DFT results

binary-encounter-Bethe (BEB) theory on Hartree-Fock orbitals with an ωB97M-V threshold predicts that gaseous WOF4(NHMe2) (name: (dimethylamine)tetrafluorooxotungsten) (remark: not checked against measurements; Hartree-Fock's electronic state may differ from DFT's) has a total electron-impact ionization cross section at 100 eV of 15.1 Å², a total electron-impact ionization cross section at 200 eV of 13.4 Å², a total electron-impact ionization cross section at 500 eV of 8.64 Å² and a total electron-impact ionization cross section at 1000 eV of 5.44 Å². binary-encounter-Bethe (BEB) theory on Hartree-Fock orbitals with an ωB97M-V threshold gives gaseous BH2(SiH3) (name: (silyl)borane) (remark: not checked against measurements) a total electron-impact ionization cross section at 100 eV of 6.71 Å², a total electron-impact ionization cross section at 200 eV of 4.98 Å², a total electron-impact ionization cross section at 500 eV of 2.77 Å² and a total electron-impact ionization cross section at 1000 eV of 1.65 Å². binary-encounter-Bethe (BEB) theory on Hartree-Fock orbitals with an ωB97M-V threshold gives gaseous InCl2Br (name: bromodichloroindium) (remark: not checked against measurements) a total electron-impact ionization cross section at 100 eV of 12.6 Å², a total electron-impact ionization cross section at 200 eV of 9.98 Å², a total electron-impact ionization cross section at 500 eV of 5.90 Å² and a total electron-impact ionization cross section at 1000 eV of 3.60 Å². binary-encounter-Bethe (BEB) theory on Hartree-Fock orbitals with an ωB97M-V threshold gives gaseous VO2F (name: fluorodioxovanadium) (remark: not checked against measurements; its ionization threshold is unsure; Hartree-Fock's electronic state may differ from DFT's) a total electron-impact ionization cross section at 100 eV of 6.39 Å², a total electron-impact ionization cross section at 200 eV of 5.81 Å², a total electron-impact ionization cross section at 500 eV of 3.81 Å² and a total electron-impact ionization cross section at 1000 eV of 2.42 Å². binary-encounter-Bethe (BEB) theory on Hartree-Fock orbitals with an ωB97M-V threshold gives gaseous PN (name: phosphorus mononitride) (remark: not checked against measurements) a total electron-impact ionization cross section at 100 eV of 4.65 Å², a total electron-impact ionization cross section at 200 eV of 3.63 Å², a total electron-impact ionization cross section at 500 eV of 2.10 Å² and a total electron-impact ionization cross section at 1000 eV of 1.26 Å². binary-encounter-Bethe (BEB) theory on Hartree-Fock orbitals with an ωB97M-V threshold predicts that gaseous TiCl3(OCH2CF3) (name: trichloro(2,2,2-trifluoroethoxo)titanium) (remark: not checked against measurements; Hartree-Fock's electronic state may differ from DFT's) has a total electron-impact ionization cross section at 100 eV of 18.4 Å², a total electron-impact ionization cross section at 200 eV of 15.5 Å², a total electron-impact ionization cross section at 500 eV of 9.62 Å² and a total electron-impact ionization cross section at 1000 eV of 5.97 Å². binary-encounter-Bethe (BEB) theory on Hartree-Fock orbitals with an ωB97M-V threshold gives gaseous SF4Br (name: bromotetrafluorosulfur) (remark: not checked against measurements; a species has a lower, rearranged form) a total electron-impact ionization cross section at 100 eV of 9.92 Å², a total electron-impact ionization cross section at 200 eV of 8.64 Å², a total electron-impact ionization cross section at 500 eV of 5.50 Å² and a total electron-impact ionization cross section at 1000 eV of 3.46 Å². binary-encounter-Bethe (BEB) theory on Hartree-Fock orbitals with an ωB97M-V threshold predicts that gaseous FeOF2 (name: difluorooxoiron) (remark: not checked against measurements; its ionization threshold is unsure; Hartree-Fock's electronic state may differ from DFT's) has a total electron-impact ionization cross section at 100 eV of 5.65 Å², a total electron-impact ionization cross section at 200 eV of 5.40 Å², a total electron-impact ionization cross section at 500 eV of 3.73 Å² and a total electron-impact ionization cross section at 1000 eV of 2.43 Å². binary-encounter-Bethe (BEB) theory on Hartree-Fock orbitals with an ωB97M-V threshold predicts that gaseous AsOCl3 (name: trichlorooxoarsenic) (remark: not checked against measurements) has a total electron-impact ionization cross section at 100 eV of 12.4 Å², a total electron-impact ionization cross section at 200 eV of 9.93 Å², a total electron-impact ionization cross section at 500 eV of 5.83 Å² and a total electron-impact ionization cross section at 1000 eV of 3.53 Å². binary-encounter-Bethe (BEB) theory on Hartree-Fock orbitals with an ωB97M-V threshold gives gaseous TiCl3(NSi2H6) (name: trichloro(disilylamido)titanium) (remark: not checked against measurements; Hartree-Fock's electronic state may differ from DFT's) a total electron-impact ionization cross section at 100 eV of 20.1 Å², a total electron-impact ionization cross section at 200 eV of 15.7 Å², a total electron-impact ionization cross section at 500 eV of 9.11 Å² and a total electron-impact ionization cross section at 1000 eV of 5.48 Å². binary-encounter-Bethe (BEB) theory on Hartree-Fock orbitals with an ωB97M-V threshold gives gaseous Hf(NCO)4 (name: tetrakis(isocyanato)hafnium) (remark: not checked against measurements; Hartree-Fock's electronic state may differ from DFT's) a total electron-impact ionization cross section at 100 eV of 18.7 Å², a total electron-impact ionization cross section at 200 eV of 16.2 Å², a total electron-impact ionization cross section at 500 eV of 10.1 Å² and a total electron-impact ionization cross section at 1000 eV of 6.30 Å². binary-encounter-Bethe (BEB) theory on Hartree-Fock orbitals with an ωB97M-V threshold gives gaseous WH2F4 (name: tetrafluorodihydridotungsten) (remark: not checked against measurements; Hartree-Fock's electronic state may differ from DFT's) a total electron-impact ionization cross section at 100 eV of 7.96 Å², a total electron-impact ionization cross section at 200 eV of 7.35 Å², a total electron-impact ionization cross section at 500 eV of 4.88 Å² and a total electron-impact ionization cross section at 1000 eV of 3.12 Å². binary-encounter-Bethe (BEB) theory on Hartree-Fock orbitals with an ωB97M-V threshold gives gaseous CF3SH (name: trifluoromethanethiol) (remark: not checked against measurements) a total electron-impact ionization cross section at 100 eV of 7.42 Å², a total electron-impact ionization cross section at 200 eV of 6.52 Å², a total electron-impact ionization cross section at 500 eV of 4.17 Å² and a total electron-impact ionization cross section at 1000 eV of 2.63 Å². binary-encounter-Bethe (BEB) theory on Hartree-Fock orbitals with an ωB97M-V threshold predicts that gaseous HfCl(OH)3 (name: chlorotrihydroxohafnium) (remark: not checked against measurements; Hartree-Fock's electronic state may differ from DFT's) has a total electron-impact ionization cross section at 100 eV of 12.0 Å², a total electron-impact ionization cross section at 200 eV of 9.97 Å², a total electron-impact ionization cross section at 500 eV of 6.08 Å² and a total electron-impact ionization cross section at 1000 eV of 3.75 Å². binary-encounter-Bethe (BEB) theory on Hartree-Fock orbitals with an ωB97M-V threshold predicts that gaseous RhO3 (name: rhodium trioxide) (remark: not checked against measurements; its ionization threshold is unsure; Hartree-Fock's electronic state may differ from DFT's; spin-contaminated) has a total electron-impact ionization cross section at 100 eV of 7.49 Å², a total electron-impact ionization cross section at 200 eV of 6.72 Å², a total electron-impact ionization cross section at 500 eV of 4.36 Å² and a total electron-impact ionization cross section at 1000 eV of 2.76 Å². binary-encounter-Bethe (BEB) theory on Hartree-Fock orbitals with an ωB97M-V threshold gives gaseous IrH2F2 (name: difluorodihydridoiridium) (remark: not checked against measurements; Hartree-Fock's electronic state may differ from DFT's) a total electron-impact ionization cross section at 100 eV of 7.52 Å², a total electron-impact ionization cross section at 200 eV of 6.65 Å², a total electron-impact ionization cross section at 500 eV of 4.28 Å² and a total electron-impact ionization cross section at 1000 eV of 2.69 Å². binary-encounter-Bethe (BEB) theory on Hartree-Fock orbitals with an ωB97M-V threshold gives gaseous BH3(OH2) (name: aquatrihydridoboron) (remark: not checked against measurements) a total electron-impact ionization cross section at 100 eV of 5.40 Å², a total electron-impact ionization cross section at 200 eV of 4.29 Å², a total electron-impact ionization cross section at 500 eV of 2.53 Å² and a total electron-impact ionization cross section at 1000 eV of 1.54 Å². binary-encounter-Bethe (BEB) theory on Hartree-Fock orbitals with an ωB97M-V threshold gives gaseous GeF2Br (name: bromodifluorogermyl radical) (remark: not checked against measurements) a total electron-impact ionization cross section at 100 eV of 7.83 Å², a total electron-impact ionization cross section at 200 eV of 6.48 Å², a total electron-impact ionization cross section at 500 eV of 3.96 Å² and a total electron-impact ionization cross section at 1000 eV of 2.44 Å². binary-encounter-Bethe (BEB) theory on Hartree-Fock orbitals with an ωB97M-V threshold predicts that gaseous GaF2(NH2) (name: amidodifluorogallium) (remark: not checked against measurements) has a total electron-impact ionization cross section at 100 eV of 6.70 Å², a total electron-impact ionization cross section at 200 eV of 6.10 Å², a total electron-impact ionization cross section at 500 eV of 4.10 Å² and a total electron-impact ionization cross section at 1000 eV of 2.66 Å². binary-encounter-Bethe (BEB) theory on Hartree-Fock orbitals with an ωB97M-V threshold predicts that gaseous GeH2FCl (name: chlorofluorogermane) (remark: not checked against measurements) has a total electron-impact ionization cross section at 100 eV of 7.25 Å², a total electron-impact ionization cross section at 200 eV of 5.84 Å², a total electron-impact ionization cross section at 500 eV of 3.48 Å² and a total electron-impact ionization cross section at 1000 eV of 2.12 Å². binary-encounter-Bethe (BEB) theory on Hartree-Fock orbitals with an ωB97M-V threshold predicts that gaseous In(CF3)3 (name: tris(trifluoromethyl)indium) (remark: not checked against measurements) has a total electron-impact ionization cross section at 100 eV of 15.4 Å², a total electron-impact ionization cross section at 200 eV of 14.7 Å², a total electron-impact ionization cross section at 500 eV of 9.99 Å² and a total electron-impact ionization cross section at 1000 eV of 6.45 Å². binary-encounter-Bethe (BEB) theory on Hartree-Fock orbitals with an ωB97M-V threshold predicts that gaseous SiHMe(OEt)2 (name: diethoxy(methyl)silane (DEMS)) (remark: not checked against measurements) has a total electron-impact ionization cross section at 100 eV of 18.9 Å², a total electron-impact ionization cross section at 200 eV of 15.3 Å², a total electron-impact ionization cross section at 500 eV of 9.09 Å² and a total electron-impact ionization cross section at 1000 eV of 5.54 Å². binary-encounter-Bethe (BEB) theory on Hartree-Fock orbitals with an ωB97M-V threshold gives gaseous SnClBr3 (name: tribromochlorotin) (remark: not checked against measurements) a total electron-impact ionization cross section at 100 eV of 16.1 Å², a total electron-impact ionization cross section at 200 eV of 12.1 Å², a total electron-impact ionization cross section at 500 eV of 6.81 Å² and a total electron-impact ionization cross section at 1000 eV of 4.05 Å². binary-encounter-Bethe (BEB) theory on Hartree-Fock orbitals with an ωB97M-V threshold predicts that gaseous HfCl3(O2CH) (name: trichloro(formato)hafnium) (remark: not checked against measurements; Hartree-Fock's electronic state may differ from DFT's) has a total electron-impact ionization cross section at 100 eV of 15.8 Å², a total electron-impact ionization cross section at 200 eV of 12.9 Å², a total electron-impact ionization cross section at 500 eV of 7.69 Å² and a total electron-impact ionization cross section at 1000 eV of 4.70 Å². binary-encounter-Bethe (BEB) theory on Hartree-Fock orbitals with an ωB97M-V threshold gives gaseous ZnClI (name: chloroiodozinc) (remark: not checked against measurements) a total electron-impact ionization cross section at 100 eV of 10.1 Å², a total electron-impact ionization cross section at 200 eV of 7.89 Å², a total electron-impact ionization cross section at 500 eV of 4.73 Å² and a total electron-impact ionization cross section at 1000 eV of 2.93 Å². binary-encounter-Bethe (BEB) theory on Hartree-Fock orbitals with an ωB97M-V threshold gives gaseous S(O)H2 (name: dihydridooxosulfur) (remark: not checked against measurements) a total electron-impact ionization cross section at 100 eV of 5.28 Å², a total electron-impact ionization cross section at 200 eV of 4.31 Å², a total electron-impact ionization cross section at 500 eV of 2.58 Å² and a total electron-impact ionization cross section at 1000 eV of 1.57 Å². binary-encounter-Bethe (BEB) theory on Hartree-Fock orbitals with an ωB97M-V threshold gives gaseous c-C4H2F4 (name: 3,3,4,4-tetrafluorocyclobutene) (remark: not checked against measurements) a total electron-impact ionization cross section at 100 eV of 10.0 Å², a total electron-impact ionization cross section at 200 eV of 9.05 Å², a total electron-impact ionization cross section at 500 eV of 5.90 Å² and a total electron-impact ionization cross section at 1000 eV of 3.74 Å². binary-encounter-Bethe (BEB) theory on Hartree-Fock orbitals with an ωB97M-V threshold predicts that gaseous WF5(SMe) (name: pentafluoro(methanethiolato)tungsten) (remark: not checked against measurements; Hartree-Fock's electronic state may differ from DFT's) has a total electron-impact ionization cross section at 100 eV of 13.2 Å², a total electron-impact ionization cross section at 200 eV of 11.7 Å², a total electron-impact ionization cross section at 500 eV of 7.54 Å² and a total electron-impact ionization cross section at 1000 eV of 4.76 Å². binary-encounter-Bethe (BEB) theory on Hartree-Fock orbitals with an ωB97M-V threshold predicts that gaseous TeOF2 (name: difluorooxotellurium) (remark: not checked against measurements) has a total electron-impact ionization cross section at 100 eV of 6.69 Å², a total electron-impact ionization cross section at 200 eV of 5.89 Å², a total electron-impact ionization cross section at 500 eV of 3.76 Å² and a total electron-impact ionization cross section at 1000 eV of 2.36 Å². binary-encounter-Bethe (BEB) theory on Hartree-Fock orbitals with an ωB97M-V threshold gives gaseous BMe2F (name: fluorodimethylborane) (remark: not checked against measurements) a total electron-impact ionization cross section at 100 eV of 8.14 Å², a total electron-impact ionization cross section at 200 eV of 6.70 Å², a total electron-impact ionization cross section at 500 eV of 4.05 Å² and a total electron-impact ionization cross section at 1000 eV of 2.49 Å². binary-encounter-Bethe (BEB) theory on Hartree-Fock orbitals with an ωB97M-V threshold predicts that gaseous AlF3(thf) (name: trifluoro(tetrahydrofuran)aluminium) (remark: not checked against measurements) has a total electron-impact ionization cross section at 100 eV of 14.8 Å², a total electron-impact ionization cross section at 200 eV of 12.8 Å², a total electron-impact ionization cross section at 500 eV of 8.04 Å² and a total electron-impact ionization cross section at 1000 eV of 5.02 Å². binary-encounter-Bethe (BEB) theory on Hartree-Fock orbitals with an ωB97M-V threshold predicts that gaseous BH3(SMe2) (name: (dimethyl sulfide)trihydridoboron) (remark: not checked against measurements) has a total electron-impact ionization cross section at 100 eV of 11.7 Å², a total electron-impact ionization cross section at 200 eV of 9.06 Å², a total electron-impact ionization cross section at 500 eV of 5.19 Å² and a total electron-impact ionization cross section at 1000 eV of 3.12 Å².